Task: estimate the DD-PBE0 on HSE06 geometries result for Ga on As's site next to Ga on As's site in zinc-blende GaAs [F-43m] (charge -1, spin 1/2, about C1 symmetry, nucleus: As with 4 Ga at 2.44 to 2.47 Å, 3.93 Å from the atom with the most spin) (remark: sensitive to the k-mesh; the isotropic part lacks core polarization).
Answer: Fermi contact hyperfine constant of ⁷⁵As 53.2 MHz and ⁷⁵As anisotropic hyperfine constant b (A∥ = a + 2b) 26.5 MHz